First-principles data

r²SCAN run on ZnBF5 (C2/c), Bi substituting for Zn, 1 in 4 (remark: doubtful: two programs disagree under PBEsol) finished: highest spin moment of any atom = 0.220 Bohr magnetons
HSE12s+SOC run on Au2Cu4Pt3 (No. 12) finished: calculated band gap = 0.0 eV